First-principles data

Compound  Space group  System  Method  Remark  Conduction-band effective mass [m_0]  experiment
NiO  R-3m  -  DFT-PBE  -  0.94  -
PbGe5C6  P3m1  on the lattice of PbSi5C6  r2SCAN+D3(BJ)  -  0.42  -
ordered AlAs₀.₆Sb₀.₄  Imm2, no. 44  -  PBE+D4  -  0.35  -
Zn₂Cd₄SSe₅  P3m1, no. 156  -  DFT-r2SCAN  -  0.11  -
Ga₃In₅Se₅S₃  Pm, no. 6  -  PBE+D3(BJ)  -  0.11  -
ordered Mg₀.₂Zn₀.₈O  I4̄m2, no. 119  +1% equibiaxial strain in (110)  DFT-PBEsol  -  0.18  -
Al₃As₂Sb  P3m1, no. 156  +1% equibiaxial strain in (0001), other strain components zero  DFT (LDA)  -  0.19  -
cubic BaSnO3  Pm-3m  -1% uniaxial strain along [001]  DFT-PBE  -  0.13  BaSnO3 (cubic perovskite, Pm-3m): electron mass = 0.19 m_e (film, 1.6e+19 carriers per cm³, n-type, at or below this carrier density)
InYF₆  P4/mmm, no. 123  +0.75% equibiaxial strain in (110)  r2SCAN+SOC  -  0.59  -
Sc3SbSe3Te3  Cm  -  DFT-PBE  doubtful  0.89  -
GeCP₂H₅I₃  Amm2, no. 38  -  PBE+D3(BJ)  -  0.35  -
Bi₅Sb₃Se₁₂  Pm, no. 6  applied [100]–[010] shear of +5.4%  PBE+D3(BJ)  doubtful: the k-points may have missed a band edge, or a crossing of bands  0.59  -
ordered CdS₀.₂Te₀.₈  R3m, no. 160  -  DFT-PBEsol  doubtful: the gap is so narrow that the bands may be inverted  0.05  -
SnBi₂MgO₆  Cm, no. 8  -  DFT-PBE  -  0.70  -
YScGaN3  P3m1  -  WC  -  0.35  -
In₂GeSiO₇  Cm, no. 8  +2% equibiaxial strain in (010), other strain components zero  DFT-r2SCAN  -  0.30  -